Simulation summary

LAK ΔSCF on r2SCAN geometries run on amorphous InZnO_x (In/Zn = 1/5), metal with a share of the trapped electrons at interstitial H (charge -1; with two electrons trapped on metals) (remark: not checked against measurements; a learned potential made the glass; most sites may ionize in a larger cell; some sites include a lasting rearrangement of the glass; most sites are probably less stable than at charge +1) finished: 1σ spread of the In 3d core-level binding-energy shift over 5 sites where that atom is In = 0.26 eV, 1σ spread of the Zn 2p core-level binding-energy shift over 10 sites where that atom is Zn = 0.32 eV
HSE06 ΔSCF on r2SCAN geometries run on amorphous InZnO_x (In/Zn = 1/1), metal atom (of those within 4 Å) whose 1s level changes most at interstitial H (charge +1) (remark: not checked against measurements; a learned potential made the glass; most sites include a lasting rearrangement of the glass) finished: 1σ spread of the In 3d core-level binding-energy shift over 8 sites where that atom is In = 0.13 eV
r2SCAN ΔSCF run on a-InGaZnO4 (cooling rate 3 K/ps), metal atom (of those within 4 Å) whose 1s level changes most at an O vacancy (charge +2) (remark: not checked against measurements; a learned potential made the glass; some sites include a lasting rearrangement of the glass) finished: 1σ spread of the In 3d core-level binding-energy shift over 11 sites where that atom is In = 0.27 eV, 1σ spread of the Zn 2p core-level binding-energy shift over 11 sites where that atom is Zn = 0.28 eV
r2SCAN ΔSCF run on amorphous InZnO_x (In/Zn = 2/1), metal atom (of those within 4 Å) whose 1s level changes most at interstitial H (charge +1) (remark: not checked against measurements; a learned potential made the glass; some sites include a lasting rearrangement of the glass) finished: 1σ spread of the In 3d core-level binding-energy shift over 4 sites where that atom is In = 0.17 eV, 1σ spread of the Zn 2p core-level binding-energy shift over 4 sites where that atom is Zn = 0.21 eV
HSE06 ΔSCF on r2SCAN geometries run on a-In2O3, nearest metal to an H on metal at an O vacancy holding two H (charge +2) (remark: not checked against measurements; a learned potential made the glass) finished: 1σ spread of the In 3d core-level binding-energy shift over 4 sites where that atom is In = 0.19 eV
HSE06 ΔSCF on r2SCAN geometries run on amorphous InGaZnO_x (In/Ga/Zn molar ratio 1/1/2), metal with a share of the trapped electrons at an O vacancy holding one H (charge -1; with two electrons trapped on metals) (remark: not checked against measurements; a learned potential made the glass; most sites may ionize in a larger cell; most sites include a lasting rearrangement of the glass; most sites are probably less stable than at charge +1) finished: 1σ spread of the In 3d core-level binding-energy shift over 14 sites where that atom is In = 0.29 eV
r2SCAN ΔSCF run on amorphous InGaZnO_x (In/Ga/Zn molar ratio 3/2/1), metal with a share of the trapped electrons at an O vacancy holding one H (charge -1; with two electrons trapped on metals) (remark: not checked against measurements; a learned potential made the glass; most sites may ionize in a larger cell; some sites include a lasting rearrangement of the glass; most sites are probably less stable than at charge +1) finished: 1σ spread of the In 3d core-level binding-energy shift over 9 sites where that atom is In = 0.30 eV
r2SCAN ΔSCF run on amorphous InGaZnO_x (In/Ga/Zn molar ratio 1/1/4), metal with a share of the trapped electrons at an O vacancy holding one H (charge -1; with two electrons trapped on metals) (remark: not checked against measurements; a learned potential made the glass; most sites may ionize in a larger cell; some sites include a lasting rearrangement of the glass; most sites are probably less stable than at charge +1) finished: 1σ spread of the In 3d core-level binding-energy shift over 8 sites where that atom is In = 0.30 eV, 1σ spread of the Zn 2p core-level binding-energy shift over 10 sites where that atom is Zn = 0.21 eV
r2SCAN ΔSCF run on amorphous In-Ga-Zn oxide (In:Ga:Zn = 2:3:1), metal with a share of the trapped electrons at an O vacancy holding one H (charge -1; with two electrons trapped on metals) (remark: not checked against measurements; a learned potential made the glass; most sites may ionize in a larger cell; some sites include a lasting rearrangement of the glass; most sites are probably less stable than at charge +1) finished: 1σ spread of the In 3d core-level binding-energy shift over 5 sites where that atom is In = 0.36 eV